| formula | case | functional | remark | result |
|---|---|---|---|---|
| surface reaction HF(ads) → F(ads) + H(ads) on Si-terminated C49-phase TiSi2(021) (a < c < b setting) | - | optB88-vdW//rev-vdW-DF2 | the same calculation in rev-vdW-DF2 missed its lab check | transition-state energy relative to the adsorbed reactant 0.04 eV; energy of the activated complex relative to the reactant in the gas phase -0.22 eV |
| AlFI3(a) → AlFI2(a) + I(a) on RhAl(110)-Al/Rh | - | optB88-vdW//rev-vdW-DF2 | the same calculation in rev-vdW-DF2 missed its lab check; an adsorbate has partly split; the barrier may be too low, as DFT didn't follow the whole path | transition-state energy relative to the adsorbed reactant 0.14 eV |
| the reaction Hf(N(CH3)2)2(NH)* → Hf(N(CH3)2)2* + NH* on Hf/N-terminated HfN(100) | - | rev-vdW-DF2 | this method missed its lab check; the program warned about an electronic state | transition-state energy relative to the adsorbed reactant 2.02 eV |
| CH2CH(ads) → CH2C(ads) + H(ads) on the Ir(111) surface | - | RPBE//rev-vdW-DF2 | - | transition-state energy relative to the adsorbed reactant 0.19 eV |
| HF* → F* + H* on Mo(111) | - | optB88-vdW//rev-vdW-DF2 | the same calculation in rev-vdW-DF2 missed its lab check | transition-state energy relative to the adsorbed reactant 0.10 eV; energy of the activated complex relative to the reactant in the gas phase -0.43 eV |
| the reaction CCHCHCHCHO* → CCHCHCHCO* + H* on Ni(111) | - | optB88-vdW//rev-vdW-DF2 | the same calculation in rev-vdW-DF2 missed its lab check | transition-state energy relative to the adsorbed reactant 0.71 eV |
| elementary step *Ti(NH)F3 → *Ti(HF)NF2 on the N/Ti-terminated (100) surface of TiN | - | r²SCAN+rVV10//rev-vdW-DF2 | the same calculation in rev-vdW-DF2 missed its lab check | transition-state energy relative to the adsorbed reactant 2.65 eV |
| CH3CH(CH)OH(ads) → CH3C(CH)OH(ads) + H(ads) on the Rh(111) surface | - | optB88-vdW//rev-vdW-DF2 | the same calculation in rev-vdW-DF2 missed its lab check | transition-state energy relative to the adsorbed reactant 0.54 eV |
| the reaction Al(C2H5)3Br* → Al(C2H5)3* + Br* on Al-terminated γ-TiAl(110) | - | RPBE//rev-vdW-DF2 | - | transition-state energy relative to the adsorbed reactant 0.43 eV |
| SiClF(a) → SiF(a) + Cl(a) on CoSi(100)-Co/Si | - | rev-vdW-DF2 | this method missed its lab check; the saddle has no imaginary mode on a rigid slab | transition-state energy relative to the adsorbed reactant 0.36 eV |
| reaction Pt(MeCp)(CH3)3* → Pt(MeCp)(CH3)2* + CH3* on Si-terminated PtSi(011) (axes b < a < c) | - | r²SCAN+rVV10//rev-vdW-DF2 | the same calculation in rev-vdW-DF2 missed its lab check | transition-state energy relative to the adsorbed reactant 0.65 eV; energy of the activated complex relative to the reactant in the gas phase -0.61 eV |
| Co(C2H4)Cl* dissociation into CoCl* and C2H4* on Co(0001) | - | rev-vdW-DF2 | this method missed its lab check | transition-state energy relative to the adsorbed reactant 0.35 eV |
| elementary step Mo(NH3)F3* → Mo(NH3)F2* + F* on β-Mo2N(001) (Mo/N termination) | - | optB88-vdW//rev-vdW-DF2 | the same calculation in rev-vdW-DF2 missed its lab check | transition-state energy relative to the adsorbed reactant 0.33 eV |
| elementary step CHOH* + * → HCO* + H* on tetragonal MoSi2(112) with Si termination | - | rev-vdW-DF2 | this method missed its lab check; the surface itself rearranges | transition-state energy relative to the adsorbed reactant 0.85 eV |
| the reaction Zr(N(CH3)2)(Cp)* → Zr(N(CH3)2)* + (Cp)* on Si-terminated ZrSi2(021) (axes c < a < b) | - | optB88-vdW//rev-vdW-DF2 | the same calculation in rev-vdW-DF2 missed its lab check; the barrier may be too low, as DFT didn't follow the whole path; a much lower path may exist | transition-state energy relative to the adsorbed reactant 1.76 eV |
| SiHBr(ads) → SiH(ads) + Br(ads) on the W(110) surface | - | r²SCAN+rVV10//rev-vdW-DF2 | the same calculation in rev-vdW-DF2 missed its lab check | transition-state energy relative to the adsorbed reactant 0.40 eV |
| reaction tmm* → CH2C(CH)CH2* + H* on N-terminated ε-TaN(10-11) | tmm: trimethylenemethane | rev-vdW-DF2 | this method missed its lab check | transition-state energy relative to the adsorbed reactant 0.90 eV |
| the reaction AlCpCl2* → AlCl2* + (Cp)* on Al-terminated Al3Ta(110) | - | r²SCAN+rVV10//rev-vdW-DF2 | the same calculation in rev-vdW-DF2 missed its lab check; the saddle has no imaginary mode on a rigid slab | transition-state energy relative to the adsorbed reactant 0.67 eV; energy of the activated complex relative to the reactant in the gas phase -1.79 eV |
| the reaction Ir(acac)(CO)2* → Ir(CO)2* + acac* on Al/Ir-terminated IrAl(110) | acac: acetylacetonate | optB88-vdW//rev-vdW-DF2 | the same calculation in rev-vdW-DF2 missed its lab check; DFT didn't follow the whole path | transition-state energy relative to the adsorbed reactant 0.90 eV; energy of the activated complex relative to the reactant in the gas phase -1.78 eV |
| bond scission in CHCHCHCCH* to give CHCHCHC* and CH* on NiSi(010) with a mixed Ni–Si termination (axis convention b < a < c) | - | optB88-vdW//rev-vdW-DF2 | the same calculation in rev-vdW-DF2 missed its lab check; the surface itself rearranges | transition-state energy relative to the adsorbed reactant 1.41 eV |
| reaction Al(dmap)Cl* → AlCl* + dmap* on Al/Ni-terminated NiAl(110) | dmap: 1-dimethylamino-2-propoxide | rev-vdW-DF2 | this method missed its lab check; DFT didn't follow the whole path | transition-state energy relative to the adsorbed reactant 1.21 eV |
| the reaction Al(C2H5)3* → Al(C2H5)2* + C2H5* on Al-terminated θ-CuAl2(001) precovered with 8.2 Cl per nm² | 1.46 nm² cell | optB88-vdW//rev-vdW-DF2 | the same calculation in rev-vdW-DF2 missed its lab check on clean surfaces' barriers; the surface itself rearranges | transition-state energy relative to the adsorbed reactant 0.40 eV |
| loss of one H atom from adsorbed CH2OH to the surface, forming HCHO* and H*, on Al-terminated Al3Ti(110) | - | rev-vdW-DF2 | this method missed its lab check | transition-state energy relative to the adsorbed reactant 0.62 eV |
| loss of one H atom from adsorbed CH3OH to the surface, forming CH3O* and H*, on Si-terminated NiSi2(111) | - | r²SCAN+rVV10//rev-vdW-DF2 | the same calculation in rev-vdW-DF2 missed its lab check | transition-state energy relative to the adsorbed reactant 0.47 eV; energy of the activated complex relative to the reactant in the gas phase -0.12 eV |